Zr3Ir2In3 [P-62m]
functional: r²SCAN
shortest Zr–Ir bond length: 2.79 Å
shortest Ir–In bond length: 2.96 Å

monoclinic Pa2PN5 [C2/c]
functional: r²SCAN
shortest P–N bond length: 1.62 Å
shortest Pa–N bond length: 2.27 Å

AgVBr6 [R-3]
functional: r2SCAN+rVV10
shortest V–Br bond length: 2.44 Å
shortest Ag–Br bond length: 2.78 Å

tetragonal BeIn2S4 [I-42m]
functional: r²SCAN
shortest Be–S bond length: 2.12 Å
shortest In–S bond length: 2.48 Å

monoclinic RbTl2TcBr8 [P2/m]
functional: r2SCAN+rVV10
shortest Tc–Br bond length: 2.49 Å
shortest Tl–Br bond length: 3.00 Å
shortest Rb–Br bond length: 3.48 Å

orthorhombic Mn3Co [Immm]
functional: r²SCAN
shortest Mn–Co bond length: 2.53 Å
shortest Mn–Mn bond length: 2.57 Å

trigonal AlRu2O6 [P321]
functional: r²SCAN
shortest Al–O bond length: 1.87 Å
shortest Ru–O bond length: 1.96 Å

tetragonal Tl2SrTa2O7 [I4/mmm]
functional: r²SCAN
shortest Ta–O bond length: 1.87 Å
shortest Sr–O bond length: 2.75 Å
shortest Tl–O bond length: 2.86 Å

trigonal CsNaNpI6 [P-31c]
functional: r2SCAN+U
shortest Np–I bond length: 3.01 Å
shortest Na–I bond length: 3.20 Å
shortest Cs–I bond length: 3.87 Å

orthorhombic CsRb2IrCl6 [Pmmn]
functional: r2SCAN+rVV10
shortest Ir–Cl bond length: 2.35 Å
shortest Rb–Cl bond length: 3.21 Å
shortest Cs–Cl bond length: 3.29 Å

tetragonal KBeAsO4 [I-4]
functional: r²SCAN
shortest Be–O bond length: 1.63 Å
shortest As–O bond length: 1.68 Å
shortest K–O bond length: 2.65 Å

tetragonal LaSnTe [P4/nmm]
functional: r2SCAN+rVV10
shortest Sn–Sn bond length: 3.09 Å
shortest La–Te bond length: 3.21 Å